At the DFT-PBEsol level, zirconia (space group Pca2_1) (ε_biax = -2% in the (001) plane) shows a longest distance from Zr to its first shell of neighbours of 2.223 Å and a strain normal to the (001) plane of 1.420 %. According to DFT-PBE, HfZrO4 (space group Pc) (+1% uniaxial strain along [100]) has a longest distance from Zr to its first shell of neighbours of 2.298 Å and a mean transverse strain of -0.269 %. At the DFT-PBEsol level, ZrRuCo5Ge6 (space group Cmm2) (+1.5% biaxial strain in the (010) plane) shows a longest distance from Zr to its first shell of neighbours of 3.232 Å and a strain normal to the (010) plane of -1.104 %. At the DFT-PBE level, Pb2ZrSnO6 (space group Pmm2) (ε_biax = -1% in the (001) plane) shows a longest distance from Zr to its first shell of neighbours of 2.323 Å and a strain normal to the (001) plane of 1.257 %. At the DFT-PBE level, Hf4ZrC2N3 (space group Imm2) shows a longest distance from Zr to its first shell of neighbours of 2.372 Å. According to DFT-PBEsol, B33 CuZr (+1% [001] uniaxial strain) has a longest distance from Zr to its first shell of neighbours of 3.308 Å and a mean transverse strain of -0.333 %. According to DFT-r2SCAN, ordered Zr0.25Ti0.75O2 (space group Immm) (ε_biax = +1% in the (001) plane) has a longest distance from Zr to its first shell of neighbours of 2.100 Å and a strain normal to the (001) plane of -0.337 %. According to DFT-PBE, GeZrO4 (space group P2_1/m) (+1% [010] uniaxial strain) has a longest distance from Zr to its first shell of neighbours of 2.218 Å and a mean transverse strain of -0.055 %. At the DFT-r2SCAN level, Zr5C2N3 (space group C2/m) (-0.75% [100] uniaxial strain) shows a longest distance from Zr to its first shell of neighbours of 2.353 Å and a mean transverse strain of 0.156 %. At the r2SCAN+D3(BJ) level, ordered Hf0.75Zr0.25S1.25Se0.75 (space group Cm) (ε_biax = +1% in the (100) plane) shows a longest distance from Zr to its first shell of neighbours of 2.693 Å and a strain normal to the (100) plane of -0.426 %. According to DFT-r2SCAN, Nb3ZrO8 (space group Cmmm) (ε_biax = +2.4% in the (010) plane) has a longest distance from Zr to its first shell of neighbours of 2.229 Å and a strain normal to the (010) plane of -1.622 %. According to PBE+D3(BJ), ordered ZrBr1.5Cl2.5 (space group P1) (ε_biax = -2% in the (001) plane) has a longest distance from Zr to its first shell of neighbours of 2.821 Å and a strain normal to the (001) plane of 1.853 %. According to DFT (LDA), ordered Zr0.5Ti0.5O2 (space group P2_1) (-3% [010] uniaxial strain) has a longest distance from Zr to its first shell of neighbours of 2.215 Å and a mean transverse strain of 1.455 %. At the DFT (LDA) level, ordered PbHf0.5Zr0.5O3 (space group P4/mmm) (pressurized to 16 GPa) (remark: doubtful) shows a longest distance from Zr to its first shell of neighbours of 2.011 Å. According to DFT-PBE, HfZrNbN3 (space group Imm2) has a longest distance from Zr to its first shell of neighbours of 2.313 Å. According to DFT-PBEsol, Zr3N2O3 (space group Cmc2_1) has a longest distance from Zr to its first shell of neighbours of 2.472 Å.